Simulation summary

formula	method	remark	result
Ga(010) in contact with WB(110) (α-MoB type)	r2SCAN+rVV10	-	interfacial work of separation 2.34 J/m²; adhesion work (no more than twice the surface energy of the metal) 2.34 J/m²; film–substrate separation 1.75 angstrom
TiSi(210) on a rhombohedral Al<sub>2</sub>O<sub>3</sub>(01-12) substrate	r2SCAN+rVV10	this method failed a lab check: work of separation	interfacial work of separation 1.37 J/m²